amorphous phase of In-Ga-Zn-O with 5:1:3 cation stoichiometry, In atom (bonded to 6 O; 3.71 Å from the defect) at interstitial H (charge -1; as H on metal; nearest metals In at 1.8 Å, In at 2.0 Å, Zn at 2.5 Å, Zn at 2.7 Å and In at 2.9 Å); LAK on r2SCAN geometries (remark: such values missed their lab check, which had only other elements; a learned potential made the glass; usually not the lowest form at this charge; the sign means little, as η is near 1); ¹¹⁵In quadrupolar coupling constant C_Q: -180 MHz
amorphous InGaZnO4 (cooled at 3 K/ps), In atom (bonded to 6 O; 2.72 Å from the defect) at interstitial H (charge -1; as a hydroxyl; nearest metals Zn at 2.5 Å, In at 2.6 Å, In at 2.7 Å, In at 2.7 Å and In at 2.7 Å); LAK on r2SCAN geometries (remark: such values missed their lab check, which had only other elements; a learned potential made the glass; metals trap two of the electrons, and in HSE06 such forms are almost never as stable as charge +1; includes a lasting rearrangement of the glass); ¹¹⁵In quadrupolar coupling constant C_Q: -136 MHz
amorphous phase of In-Ga-Zn-O with 10:1:1 cation stoichiometry, In atom (bonded to 5 O; 3.62 Å from the defect) at an O vacancy (charge 0; the missing O was bonded to 3 In and 1 Ga; nearest metals Ga at 1.5 Å, In at 2.2 Å, In at 2.2 Å, In at 2.8 Å and In at 3.6 Å); LAK on r2SCAN geometries (remark: such values missed their lab check, which had only other elements; a learned potential made the glass; the structure isn't a minimum in HSE06; includes a lasting rearrangement of the glass); ¹¹⁵In quadrupolar coupling constant C_Q: 157 MHz
amorphous In-Ga-Zn oxide (In:Ga:Zn = 3:1:1), In atom (bonded to 6 O; 3.45 Å from the defect) at an O vacancy (charge +2; the missing O was bonded to 3 In and 1 Zn; nearest metals In at 2.2 Å, In at 2.4 Å, Zn at 2.7 Å, In at 2.7 Å and Zn at 2.9 Å); DFT (r2SCAN) (remark: such values missed their lab check, which had only other elements; a learned potential made the glass); ¹¹⁵In quadrupolar coupling constant C_Q: -121 MHz; electric field gradient asymmetry parameter: 0.45
amorphous In-Ga oxide (In:Ga = 1:2), In atom (bonded to 5 O; to 6 O without the defect; 2.90 Å from the defect) at interstitial H (charge -1; as a hydroxyl; nearest metals Ga at 2.5 Å, In at 2.6 Å, Ga at 2.8 Å, In at 2.9 Å and Ga at 2.9 Å); HSE06 on r2SCAN geometries (remark: such values missed their lab check, which had only other elements; a learned potential made the glass; metals trap two of the electrons, and in HSE06 such forms are almost never as stable as charge +1; includes a lasting rearrangement of the glass); ¹¹⁵In quadrupolar coupling constant C_Q: 168 MHz
amorphous In-Ga oxide (In:Ga = 3:1), In atom (bonded to 6 O; 3.59 Å from the defect) at an O vacancy with one H 2.3 Å away (charge -1; as H on metal; the missing O was bonded to 4 In; the metals nearest to the vacant site are Ga at 1.6 Å, In at 2.2 Å, In at 2.3 Å, In at 2.6 Å and In at 3.7 Å); LAK on r2SCAN geometries (remark: such values missed their lab check, which had only other elements; a learned potential made the glass; it may ionize in a larger cell; metals trap two of the electrons, and in HSE06 such forms are almost never as stable as charge +1); ¹¹⁵In quadrupolar coupling constant C_Q: 267 MHz
amorphous phase of In-Ga-Zn-O with 4:1:1 cation stoichiometry, In atom (bonded to 6 O; 2.90 Å from the defect) at an O vacancy with one H 3.5 Å away (charge -1; as H on metal; the missing O was bonded to 2 In and 1 Ga; the metals nearest to the vacant site are In at 1.7 Å, In at 1.8 Å, In at 2.1 Å, In at 3.0 Å and In at 3.6 Å); HSE06 on r2SCAN geometries (remark: such values missed their lab check, which had only other elements; a learned potential made the glass; it may ionize in a larger cell; metals trap two of the electrons, and in HSE06 such forms are almost never as stable as charge +1; the sign means little, as η is near 1); ¹¹⁵In quadrupolar coupling constant C_Q: 145 MHz
amorphous In-Ga oxide (In:Ga = 2:1), In atom (bonded to 6 O; 2.66 Å from the defect) at interstitial H (charge +1; as a hydroxyl; nearest metals Ga at 2.2 Å, Ga at 2.5 Å, In at 2.7 Å, In at 2.8 Å and Ga at 2.8 Å); HSE06 on r2SCAN geometries (remark: such values missed their lab check, which had only other elements; a learned potential made the glass); ¹¹⁵In quadrupolar coupling constant C_Q: 230 MHz
In-Zn-O in the amorphous phase (In:Zn at. ratio 5:1), In atom (bonded to 6 O at 2.08 to 2.40 Å), defect-free, quenched sample 3; DFT (r2SCAN) (remark: such values missed their lab check, which had only other elements; a learned potential made the glass); ¹¹⁵In quadrupolar coupling constant C_Q: -269 MHz; electric field gradient asymmetry parameter: 0.80
amorphous In-Ga-Zn oxide (In:Ga:Zn = 1:3:2), In atom (bonded to 6 O at 2.05 to 2.32 Å), defect-free, quenched sample 6; DFT (r2SCAN) (remark: such values missed their lab check, which had only other elements; a learned potential made the glass); ¹¹⁵In quadrupolar coupling constant C_Q: 210 MHz; electric field gradient asymmetry parameter: 0.78
amorphous phase of In-Ga-Zn-O with 5:1:6 cation stoichiometry, In atom (bonded to 5 O; 3.93 Å from the defect) at interstitial H (charge -1; as H on metal; nearest metals Zn at 1.7 Å, In at 1.9 Å, Zn at 2.2 Å, Zn at 3.3 Å and Zn at 3.3 Å); LAK on r2SCAN geometries (remark: such values missed their lab check, which had only other elements; a learned potential made the glass; usually not the lowest form at this charge); ¹¹⁵In quadrupolar coupling constant C_Q: 198 MHz
In-Zn-O in the amorphous phase (In:Zn at. ratio 2:1), In atom (bonded to 6 O; 3.78 Å from the defect) at interstitial H (charge -1; as a hydroxyl; nearest metals In at 2.6 Å, In at 2.8 Å, In at 2.8 Å, In at 2.8 Å and In at 3.2 Å); DFT (r2SCAN) (remark: such values missed their lab check, which had only other elements; a learned potential made the glass; it may ionize in a larger cell; metals trap two of the electrons, and in HSE06 such forms are almost never as stable as charge +1; includes a lasting rearrangement of the glass); ¹¹⁵In quadrupolar coupling constant C_Q: 153 MHz; electric field gradient asymmetry parameter: 0.25
amorphous In2O3, In atom (bonded to 6 O at 2.04 to 2.53 Å), defect-free, quenched sample 6; DFT (r2SCAN) (remark: such values missed their lab check, which had only other elements; a learned potential made the glass; the sign means little, as η is near 1); ¹¹⁵In quadrupolar coupling constant C_Q: 209 MHz; electric field gradient asymmetry parameter: 0.93
In-Zn-O in the amorphous phase (In:Zn at. ratio 1:3), In atom (bonded to 6 O; 3.90 Å from the defect) at an O vacancy (charge +2; the missing O was bonded to 1 In and 4 Zn; nearest metals Zn at 2.0 Å, Zn at 2.1 Å, Zn at 2.3 Å, In at 2.4 Å and Zn at 3.0 Å); HSE06 on r2SCAN geometries (remark: such values missed their lab check, which had only other elements; a learned potential made the glass; includes a lasting rearrangement of the glass); ¹¹⁵In quadrupolar coupling constant C_Q: -146 MHz
amorphous In-Zn oxide (In:Zn = 1:1), In atom (bonded to 5 O at 2.04 to 2.34 Å), defect-free, quenched sample 7; DFT (r2SCAN) (remark: such values missed their lab check, which had only other elements; a learned potential made the glass); ¹¹⁵In quadrupolar coupling constant C_Q: -347 MHz; electric field gradient asymmetry parameter: 0.43
amorphous phase of In-Ga-Zn-O with 3:1:2 cation stoichiometry, In atom (bonded to 5 O; 3.68 Å from the defect) at an O vacancy (charge +2; the missing O was bonded to 2 In, 1 Ga and 1 Zn; nearest metals In at 2.0 Å, Ga at 2.1 Å, In at 2.6 Å, Zn at 2.8 Å and Zn at 3.2 Å); HSE06 on r2SCAN geometries (remark: such values missed their lab check, which had only other elements; a learned potential made the glass; includes a lasting rearrangement of the glass); ¹¹⁵In quadrupolar coupling constant C_Q: 207 MHz